First-principles data

Formula; System; Functional; Remark; ⁹¹Zr isotropic hyperfine coupling constant [MHz]
monoclinic HfO2; defect pair of a F atom occupying an O lattice site and a Zr atom occupying a Hf lattice site, charge 0, spin 1/2, on the O site with 3 Hf at a mean 2.08 Å, about C1 symmetry, nucleus: Zr with 6 O at 2.13 to 2.27 Å and 1 F at 2.22 Å, part of the defect and with the most spin; HSE; "hardly checked against measurements for such a metal; much of the isotropic part may be the PAW potential's error; the isotropic part is numerically unsure by about 3 MHz; the orbital term is left out, and may be large; the isotropic part lacks core polarization"; 108